Simulation summary

| Crystal | Symmetry | Case | Functional | Result | experiment |
|---|---|---|---|---|---|
| Ir3BeSi2 | P-3m1 | - | r2SCAN | atomic volume 12.4 Å³/atom | - |
| trigonal SnH6C2P2O6 | P31c | - | r²SCAN+rVV10 | magnetic moment 0.00 μB per atom | - |
| Mg2NiRhAs2 | Pmn21 | neutral Mg vacancy | r2SCAN | change in total supercell magnetisation on introducing a vacancy 0.00 Bohr magnetons | - |
| cubic Sc6Ge2VS6 | Fm-3m | - | r2SCAN | formation energy from the elements -1.76 eV per atom | - |
| (11-1) monoclinic AgInSi2O6 surface | C2/c | - | r2SCAN | VBM depth below vacuum 6.18 eV | - |
| orthorhombic GdAsO3 | Pnma | - | r2SCAN | formation energy from the elements -2.53 eV per atom | - |
| MgPdIn | F-43m | - | r2SCAN | modulus of elasticity in shear 18 GPa; Young's modulus of elasticity 51 GPa | - |
| B1 RbI | - | - | r²SCAN+rVV10 | theoretical density 3.62 g/cm^3; energy above the lowest-energy combination of other phases -283 meV per atom; cohesive energy Ec 2.85 eV per atom | density = 3.569 g/cm³ (cubic, single crystal, 260 K), cohesive energy = 2.71 eV per atom (NaCl structure) |
| orthorhombic W7N8 (tungsten nitride) | Ama2 | - | r2SCAN | magnetic moment 0.00 μB per atom | - |
| triclinic RbTl3Cr2V2Cl10F2 | P1 | - | r2SCAN | atomic volume 24.7 Å³/atom | - |
| orthorhombic Zr2TaSi2 (zirconium tantalum silicide) | Cmmm | - | r2SCAN | modulus of elasticity in shear 112 GPa; Young's modulus of elasticity 273 GPa | - |
| CuNbO4 | I41md | - | r2SCAN | atomic volume 10.8 Å³/atom | - |